compound & space group & system & theory & remark & substitution energy [eV] \\
\hline
CuNiP & F-43m & Zn substituting for Ni, 1 in 8 & PET-OMat-S (machine-learned potential) & - & 0.6 \\
lanthanum tin iodide La$_{5}$Sn$_{3}$I & P6$_{3}$/mcm & Te-for-I substitution (Te$_\text{I}$), 1 of 4 replaced & r2SCAN+SOC & doubtful: it includes the strain energy of another functional's geometry & -0.5 \\
Al$_{3}$Ga$_{2}$N$_{2}$P$_{3}$ & P1 & Si-for-Al substitution (Si$_\text{Al}$) (site 2 of 3), 1 of 9 replaced & SCAN+rVV10 & doubtful: it includes the strain energy of another functional's geometry & 1.5 \\
Ti₆IrBi & Pm3̄, #200 & Cu_Ir defect, 1 in 4 & r2SCAN & - & 2.1 \\
AuTlS2 & P4/mbm & Ga substituting for Tl, 1 in 8 & PET-OMat-S (machine-learned potential) & - & 0.7 \\
Zr-Ni-In compound ZrNi$_{4}$In & F-43m & Cd-for-In substitution (Cd$_\text{In}$), 1 of 4 replaced & PBEsol & - & 0.1 \\
Pd-Al compound PdAl$_{5}$ & I4/mcm & Sn-for-Al substitution (Sn$_\text{Al}$) (9-fold site), 1 of 40 replaced & PET-MAD-S 1.6 (machine-learned potential) & - & 0.7 \\
Ta-Ru-Rh compound TaRuRh$_{2}$ & P4/mmm & Ir-for-Ru substitution (Ir$_\text{Ru}$), 1 of 8 replaced & mBEEF & doubtful: it includes the strain energy of another functional's geometry & -0.7 \\
Hf-Zr-Rh compound Hf$_{3}$ZrRh$_{2}$ & P4mm & Ta-for-Hf substitution (Ta$_\text{Hf}$) (next to 5 Hf, 4 Rh and 4 Zr), 1 of 12 replaced & GAM & doubtful: it includes the strain energy of another functional's geometry & 0.4 \\
Mg-Rh-Ga compound Mg$_{2}$RhGa & P6$_{3}$/mmc & Al-for-Ga substitution (Al$_\text{Ga}$), 1 of 8 replaced & PBEsol & - & 0.0 \\
strontium zinc oxide SrZn$_{2}$O$_{3}$ & Immm & Ga-for-Zn substitution (Ga$_\text{Zn}$), 1 of 18 replaced & MS-B86bl & doubtful: it includes the strain energy of another functional's geometry & 0.0 \\
ZrNbB2 & C2 & Ga substituting for B (9-fold site), 1 in 14 & HSE06 & - & 2.0 \\